Computed values

GaP doped with magnesium to 2×10¹⁶ cm⁻³ and strained by +0.6% by VASP (PBEsol) -> dopant binding energy EB 42.7 meV, r.m.s. radius 2.61 nm
Si with 6×10¹⁴ cm⁻³ As at +0.1% strain by VASP (PBEsol) -> dopant binding energy EB 35.6 meV, r.m.s. radius 3.07 nm, freezeout temperature 59.2 K
+0.6%-strained Si:Ga with a doping concentration of 1×10¹⁷ cm⁻³ by VASP (PBEsol) -> dopant binding energy EB 39.0 meV, r.m.s. radius 2.70 nm